Computed values

a Sb2S3(100)/CaMg2Sb2(0001) stack was studied in r2SCAN+rVV10, where its work of separation equals 0.51 J/m², its shortest distance across equals 2.49 Å and its interface dipole equals 0.46 eV.

a ThIr5(0001)/GeSe(100) stack was studied in r2SCAN+rVV10 with HSE06 band edges (remark: this method failed a lab check: a barrier's change between two metals on one substrate), where its electron barrier equals 0.56 eV and its hole barrier equals 0.77 eV.

AlGaN2(10-10) with a CaBi2 overlayer was studied in r²SCAN, where its interface energy equals 0.50 J/m².

Si(111) with a Hf3Si2 overlayer was studied in r²SCAN, where its interface energy equals 1.03 J/m².